Q: What does r2SCAN give for Ni3Sr2Ge2 (space group #166)?
A: The volume is 21.1 Å³ per atom.